{"compound": "GaAlO3", "system": "film, in (100) orientation,, about 12 Å thick (on the ordered crystal's own axes), with In for the outermost Al", "method": "HSE06@PBE", "calculated band gap [eV]": 3.99}
{"compound": "Y2Hf2O7(010)", "space_group": "C2/m", "system": "9.4 Å film", "method": "DFT (PBEsol)", "surface energy [J/m2]": 1.28}
{"compound": "CdCl2", "space_group": "R-3m", "system": "two-dimensional structure, 1 layer", "method": "revPBE+D3(BJ)", "electron affinity [eV]": 3.80}
{"compound": "PbAl2HfO6", "space_group": "P-3m1", "system": "(11-20) surface, 3.5 Å film", "method": "HSE06 hybrid DFT", "ionization energy [eV]": 6.04}
{"compound": "ε-Au3In", "system": "neutral V_{In} defect, 32-atom cell, Au-rich", "method": "DFT-LDA", "remark": "doubtful: it includes the strain energy of another functional's geometry", "formation energy [eV]": 1.46}
{"compound": "L12 Au3Cu(111)", "system": "9.2 Å film", "method": "SCAN", "work function [eV]": 5.14}
{"compound": "PtSeTe", "space_group": "P3m1", "system": "neutral F_{i} defect, 27-atom cell", "method": "r2SCAN meta-GGA", "density of states within about 0.4 eV of the Fermi level [states/eV per atom]": 0.249}
{"compound": "low cristobalite (SiO2)", "system": "(001) face, 5.3 Å film", "method": "DFT (PBEsol)", "ionization energy [eV]": 7.60, "expt.": "SiO2 (amorphous): ionisation energy = 9.4 eV"}